First-principles data

Q: What does GGA-PBE give for EuCuBeSi2 (P4/nmm)?
A: The formation energy is -0.39 eV per atom.

Q: What does r²SCAN+D4 give for HfMoO4(TeO3) (P-1)?
A: The formation energy is -2.32 eV per atom.

Q: What does r²SCAN give for MnFeCo3 (I4mm)?
A: The formation energy is -0.17 eV per atom.

Q: What does r²SCAN give for HfCo6Be6 (C2/m)?
A: The formation energy is -0.18 eV per atom.

Task: estimate the r²SCAN result for CoFe3O6 (Pna21).
Answer: formation energy -1.56 eV per atom

Q: What does r²SCAN give for Hf2Ti3Al (P-6m2)?
A: The formation energy is -0.09 eV per atom.

Task: estimate the r²SCAN result for Gd3Co4Zn2Si6 (I4/mmm).
Answer: formation energy -0.63 eV per atom

Task: estimate the r²SCAN+rVV10 result for Ca2PdSb (Cmcm) (no spin).
Answer: formation energy -0.74 eV per atom

Q: What does r²SCAN+U give for Ag6V2F9 (P1)?
A: The formation energy is -1.94 eV per atom.

Task: estimate the r²SCAN+U result for CoMnVO4 (Imma).
Answer: formation energy -1.97 eV per atom

Task: estimate the PBE+U result for Fe2F7 (Imma).
Answer: formation energy -2.40 eV per atom

Task: estimate the HSE result for LaTaO4 (C2/c).
Answer: formation energy -3.36 eV per atom